Simulation summary

Compound & Symmetry & System & Functional & Remark & Result \\
\hline
SiHCl3 adsorbed on Si-terminated IrSi(011) (axes b < a < c) precovered with 2.5 CH2CHCH2 per nm² & - & cell cross-section 1.57 nm^2 & rev-vdW-DF2 & - & Cl–Si bond distance in the adsorbate 2.05 angstrom; Si–H bond distance in the adsorbate 1.48 angstrom \\
monoclinic O2Zr & - & (Cl_{O}–Ga_{Zr}) defect complex, charge -1, spin 1/2, on the O site with 3 Zr at a mean 2.09 Å, about C1 symmetry, nucleus: Zr with 7 O at 2.05 to 2.30 Å, 3.29 Å from the atom with the most spin & hybrid DFT (HSE06) & not checked against measurements; this charge is never the stable one & quadrupole interaction constant eQV_zz/h for zirconium-91 -21.8 MHz; ηQ 0.27 \\
OH-terminated α-cristobalite SiO2(101) with 4.9 OH nm⁻² as single silanols & - & reaction O-AlEt2* + H → O-AlEt* + C2H6 (ligand's removal by a hydrogen atom; following O-H* + AlEt3 → O-AlEt2* + C2H6; the grafted Al is bonded to one O and one OH of the surface), slab area 1.63 nm² per cell & HSE06-D3(BJ)//r2SCAN+rVV10 & - & calculated pre-reaction bandgap of the thin slab with surface states included 5.11 eV; slab HOMO energy vs. vacuum before reaction -6.53 eV; position of the initial slab's lowest empty electronic state relative to E_vac -1.42 eV; calculated gap between the highest occupied and lowest unoccupied levels of the thin slab at the transition state (surface states included) 1.75 eV; calculated post-reaction bandgap of the thin slab with surface states included and any volatile product desorbed 2.49 eV; energy of the slab's highest occupied state with respect to vacuum after reaction and desorption of any gaseous byproduct -4.46 eV \\
Si & Fd-3m & substitutional V on the Si site at the (111) extrinsic stacking fault, q = +1 & DFT (r2SCAN) & not checked against measurements; an electronic state is unsure; the charge may not stay on the guest; the cell has no gap, so the charge may not stay on the guest & E_seg at the site nearest the fault plane, negative for binding 0.031 eV; E_seg at the most stable site near the fault, negative for binding 0.006 eV \\